Computed values

[PET-OMAD-S+D3(BJ) (machine-learned potential)] Sc3In2N5 [R-3m, No. 166], -1% uniaxial strain along [0001]: E_strain = 1.217 meV per atom, σ (uniaxial, tension positive) = -3.354 GPa
[rigid-ion Morse (force field)] Ba2SrTi3O9 [Cmmm, No. 65], +1% biaxial strain in the (001) plane: E_strain = 1.669 meV per atom, average of the two in-plane principal stresses (tension taken as positive) = 2.109 GPa
[DFT-LDA] Si6GeSn5 [Cm, No. 8], +4.5% shear strain between [010] and [001]: E_strain = 4.208 meV per atom, tangential stress = 1.133 GPa
[MACE-MPA-0 (machine-learned potential)] BiRuO3 [R3c, No. 161], +2% biaxial strain in the (11-20) plane, other dimensions held: E_strain = 7.641 meV per atom, average of the two in-plane principal stresses (tension taken as positive) = 4.586 GPa
[PET-OMAD-S (machine-learned potential)] Pt2Pb7Sn [Cm, No. 8], +1% biaxial strain in the (001) plane: E_strain = 1.231 meV per atom, average of the two in-plane principal stresses (tension taken as positive) = 0.728 GPa
[MACE-MPA-0 (machine-learned potential)] MoP2 [C2/m, No. 12], +2% uniaxial strain along [010]: E_strain = 4.068 meV per atom, σ (uniaxial, tension positive) = 4.378 GPa
[PET-MAD-S 1.6 (machine-learned potential)] Hf3ZrO8 [P-4m2, No. 115], -0.8% biaxial strain in the (100) plane: E_strain = 1.294 meV per atom, average of the two in-plane principal stresses (tension taken as positive) = -2.478 GPa
[MACE-MPA-0 (machine-learned potential)] K3ClI2 [P-3m1, No. 164], -2.4% biaxial strain in the (11-20) plane: E_strain = 3.427 meV per atom, average of the two in-plane principal stresses (tension taken as positive) = -0.571 GPa